First-principles data

Crystal & Symmetry & Case & Theory & Result \\
\hline
TiSe3 & Cmcm & at 1 GPa & rev-vdW-DF2 & volume 21 A^3/atom \\
Hf$_{3}$Se$_{5}$Te & R3 & - & r2SCAN+D3(BJ) & CBM effective mass 0.47 m_0 \\
SnHg$_{3}$S$_{4}$ & P$\bar{4}$3m & - & BLYP & calculated band-gap energy 0.4 eV \\
TiAl3-type Pd3In & I4/mmm & -1% biaxial strain in the (001) plane & DFT-PBEsol & volume 16 A^3/atom \\
La$_{2}$Te$_{2}$HF & P$\bar{6}$m2 & - & DFT (LDA) & orientationally averaged effective hole mass (harmonic average) 0.715 m_0; modulus of rigidity (Hill average) 46.96 GPa; Hill Young's modulus E$_{H}$ 117.1 GPa; second-order elastic constant C$_{11}$ 142.2 GPa; second-order elastic constant C$_{12}$ 54.74 GPa \\
sodium hydrogen selenide & P2$_{1}$/m & applied [001]–[010] shear of +2.25% & HISS & calculated minimum direct band gap 3.995 eV; orientationally averaged effective hole mass (harmonic average) 0.708 m_0; total energy per atom referenced to zero strain 0.189 meV atom⁻¹; shear stress τ 0.139 GPa \\
anti-K2NiF4-type Ca$_{4}$Bi$_{2}$O & - & - & vdW-DF-C09 & calculated minimum direct band gap 1.136 eV \\
Ba$_{2}$HfFeO$_{6}$ & Fm$\bar{3}$m & - & DFT-PBEsol & mean density of states in a window of roughly ±0.2 eV centred on E$_{F}$ 0.402 states/eV per atom; spin polarization P close to the Fermi level -99.88 %; modulus of rigidity (Hill average) 110.2 GPa; Hill Young's modulus E$_{H}$ 274.5 GPa; second-order elastic constant C$_{11}$ 331.5 GPa; second-order elastic constant C$_{12}$ 104.1 GPa \\
MgY2Ag & Fm-3m & - & DFT-PBEsol & mean density of states in a window of roughly ±0.2 eV centred on E$_{F}$ 1.185 states/eV per atom; average band velocity magnitude at E$_{F}$ 2.497 10⁵ m/s; structural energy difference relative to the P4/mmm form 44.61 meV atom⁻¹ \\
Ta$_{3}$W$_{2}$Mo$_{3}$ & Imm2 & - & DFT-r2SCAN & volume 17 A^3/atom \\
Ti$_{2}$NbSe$_{3}$Te$_{3}$ & P3m1 & - & rev-vdW-DF2 & formation energy -0.8 eV atom⁻¹ \\
Ta$_{2}$MoSe$_{4}$Te$_{2}$ & P3m1 & ε$_{biax}$ = +4.5% in the (0001) plane & r2SCAN+rVV10 & (0001) out-of-plane strain -1.830 % \\